Simulation summary

amorphous Ga-Zn oxide (Ga:Zn = 1:1), Zn atom (bonded to 4 O; 2.53 Å from the defect) at interstitial H (charge +1; as a hydroxyl; nearest metals Zn at 2.2 Å, Zn at 2.5 Å, Ga at 2.7 Å, Zn at 2.7 Å and Ga at 2.8 Å) | r²SCAN (remark: such values missed their lab check; a learned potential made the glass; includes a lasting rearrangement of the glass) | quadrupole coupling C_Q of ⁶⁷Zn 23.7 MHz | field-gradient asymmetry η 0.80
amorphous In-Zn-O with In:Zn = 1:3, Zn atom (bonded to 4 O; to 5 O without the defect; 2.05 Å from the defect) at an O vacancy (charge +2; the missing O was bonded to 4 Zn; nearest metals Zn at 1.9 Å, Zn at 2.1 Å, Zn at 2.4 Å, Zn at 2.9 Å and Zn at 2.9 Å) | r²SCAN (remark: such values missed their lab check; a learned potential made the glass) | quadrupole coupling C_Q of ⁶⁷Zn -19.9 MHz | field-gradient asymmetry η 0.75
amorphous In-Zn-O with In:Zn = 1:2, Zn atom (bonded to 4 O; 2.54 Å from the defect) at interstitial H (charge -1; as a hydroxyl; nearest metals Zn at 2.5 Å, Zn at 2.7 Å, In at 2.8 Å, Zn at 2.8 Å and In at 3.1 Å) | HSE06 on r2SCAN geometries (remark: such values missed their lab check; a learned potential made the glass; it may ionize in a larger cell; metals trap two of the electrons, and in HSE06 such forms are almost never as stable as charge +1; includes a lasting rearrangement of the glass) | quadrupole coupling C_Q of ⁶⁷Zn 13.8 MHz
amorphous In-Ga-Zn-O (In:Ga:Zn = 2:1:3), Zn atom (bonded to 4 O; 2.46 Å from the defect) at interstitial H (charge -1; as a hydroxyl; nearest metals Zn at 2.5 Å, Zn at 2.5 Å, In at 2.7 Å, Ga at 2.7 Å and Zn at 3.2 Å) | r²SCAN (remark: such values missed their lab check; a learned potential made the glass; it may ionize in a larger cell; metals trap two of the electrons, and in HSE06 such forms are almost never as stable as charge +1) | quadrupole coupling C_Q of ⁶⁷Zn 19.1 MHz | field-gradient asymmetry η 0.27